DFT results

LAK on r²SCAN geometries gives an O atom (bonded to 2 In and 1 Zn; to 3 In and 1 Zn without the defect; 2.16 Å from the defect) at an O vacancy (charge +2; the missing O was bonded to 3 In and 2 Zn; nearest metals Zn at 2.2 Å, In at 2.4 Å, In at 2.4 Å, Zn at 2.4 Å and In at 2.6 Å) in non-crystalline In-Zn oxide of metal composition In:Zn = 1:2 (remark: such values missed their lab check; a learned potential made the glass) a ¹⁷O quadrupolar coupling constant C_Q of 4.03 MHz.
DD-RSH-CAM predicts that a germanium dopant on an aluminum site in monoclinic ordered Sc0.125Al0.875N (#8) (alloy with ordered site occupancy, 2a crystallographic site with 4 adjacent nitrogen atoms, 1.91 Å away on average) (remark: a further charge may be stable; this method missed its lab check) has a q_max (stable charge states) of 1 e.
RPBE predicts that B2H6 on unpassivated, bare Rh(111) (coverage 1.01 per nm², reacted: split into B2H5 (on Rh) and H (on Rh), 2 B-H bonds opened) (remark: the same calculation in r2SCAN+rVV10 missed its lab check) has an adsorption energy with surface reaction, referenced to the gas-phase molecule (exothermic negative) of -1.84 eV.
scalar-relativistic r²SCAN gives an isolated pair of neutral F and Sr atoms (lowest electronic state found, spin-unrestricted) a number of excess majority-spin electrons at a distance of 1.6 Å of 1 and a number of excess majority-spin electrons at a distance of 1.8 Å of 1.
binary-encounter-Bethe (BEB) theory on Hartree-Fock orbitals with an ωB97M-V threshold gives gaseous PtS (name: platinum monosulfide) (remark: not checked against measurements; Hartree-Fock's electronic state may differ from DFT's) a k_iz (Maxwellian, T_e = 2 eV) of 4.4e-16 m³/s, a k_iz (Maxwellian, T_e = 3 eV) of 3.2e-15 m³/s, a k_iz (Maxwellian, T_e = 5 eV) of 1.8e-14 m³/s and a k_iz (Maxwellian, T_e = 10 eV) of 8.1e-14 m³/s.
ωB97X-D3(BJ) predicts that gaseous HfCpMe (name: (cyclopentadienyl)(methyl)hafnium) has a zero-point energy of 3.182 eV.
LAK on r²SCAN geometries predicts that a Zn atom (bonded to 5 O at 1.95 to 2.19 Å) in InGaZnO4 (amorphous, low density, 5.53 g/cm³) (quenched sample no. 2, free of defects) (remark: such values missed their lab check; a learned potential made the glass) has a ⁶⁷Zn NMR quadrupolar coupling parameter C_Q of -19.7 MHz.
r²SCAN + harmonic transition-state theory predicts that one additional O atom incorporated in an amorphous Ta50C25N25 matrix (avg. over cells, w/o tunneling) (remark: not checked against measurements; a saddle's energy may be too low, if the glass itself settled; a most stable site has a host atom moved to another place, and a lower one may have been missed; mostly host atoms move at a saddle, so the prefactor is poor; for H in metallic glasses such barriers are mostly above the measured ones; a learned potential made the glass; may be off by several orders of magnitude) has a log₁₀(D/m² s⁻¹) at 25 °C of -48.1, a log₁₀(D/m² s⁻¹) at 100 °C of -39.8 and a log₁₀(D/m² s⁻¹) at 400 °C of -25.0.